Computed values

binary-encounter-Bethe (BEB) theory on G0W0 levels//ωB97X-D3(BJ) run on gaseous Se(CF3)2, name: bis(trifluoromethyl)selenium (remark: not checked against measurements) finished: E(σ_max) for electron-impact ionization = 105 eV
binary-encounter-Bethe (BEB) theory on G0W0 levels//ωB97X-D3(BJ) run on gaseous ZnF(acac), name: (acetylacetonato)fluorozinc (remark: not checked against measurements) finished: E(σ_max) for electron-impact ionization = 94 eV
binary-encounter-Bethe (BEB) theory on G0W0 levels//ωB97X-D3(BJ) run on gaseous CHFCl, name: chlorofluoromethyl radical (remark: not checked against measurements) finished: E(σ_max) for electron-impact ionization = 84 eV
binary-encounter-Bethe (BEB) theory on G0W0 levels//ωB97X-D3(BJ) run on gaseous chd, name: 1,3-cyclohexadiene (remark: not checked against measurements) finished: E(σ_max) for electron-impact ionization = 72 eV
binary-encounter-Bethe (BEB) theory on G0W0 levels//ωB97X-D3(BJ) run on gaseous InMe2(SiMe3), name: dimethyl(trimethylsilyl)indium (remark: not checked against measurements) finished: E(σ_max) for electron-impact ionization = 68 eV
binary-encounter-Bethe (BEB) theory on G0W0 levels//ωB97X-D3(BJ) run on gaseous AlF(OH)2, name: fluorodihydroxoaluminium (remark: not checked against measurements) finished: E(σ_max) for electron-impact ionization = 94 eV
binary-encounter-Bethe (BEB) theory on G0W0 levels//ωB97X-D3(BJ) run on gaseous S2Cl2, name: disulfur dichloride (remark: not checked against measurements) finished: E(σ_max) for electron-impact ionization = 66 eV
binary-encounter-Bethe (BEB) theory on G0W0 levels//ωB97X-D3(BJ) run on gaseous Si(allyl)Cl3, name: (allyl)trichlorosilane (remark: not checked against measurements) finished: E(σ_max) for electron-impact ionization = 70 eV
binary-encounter-Bethe (BEB) theory on G0W0 levels//ωB97X-D3(BJ) run on gaseous SiHMeCl, name: chlorohydrido(methyl)silicon (remark: not checked against measurements) finished: E(σ_max) for electron-impact ionization = 64 eV
binary-encounter-Bethe (BEB) theory on G0W0 levels//ωB97X-D3(BJ) run on gaseous Sn(dmae)2, name: bis(2-dimethylaminoethoxo)tin (remark: not checked against measurements) finished: E(σ_max) for electron-impact ionization = 74 eV
binary-encounter-Bethe (BEB) theory on G0W0 levels//ωB97X-D3(BJ) run on gaseous BiI3, name: bismuth triiodide (remark: not checked against measurements) finished: E(σ_max) for electron-impact ionization = 50 eV
binary-encounter-Bethe (BEB) theory on G0W0 levels//ωB97X-D3(BJ) run on gaseous HCS, name: thioformyl radical (remark: not checked against measurements) finished: E(σ_max) for electron-impact ionization = 66 eV